Computed values

Task: estimate the MACE-MPA-0 (machine-learned potential) result for orthorhombic MoCo2 in Cmcm, orthorhombic.
Answer: lowest zone-centre optic mode frequency (negative when imaginary) 96.74 cm⁻¹

Q: What does DFT-r2SCAN give for cubic Sc3InS in Pm-3m, cubic?
A: The electronic density of states near the Fermi level (within about 0.2 eV) is 0.521 states/eV per atom, the Drude plasma energy ħω_p averaged over directions is 2.878 eV and the direction-averaged ρλ is 23.10 10⁻¹⁶ Ω m².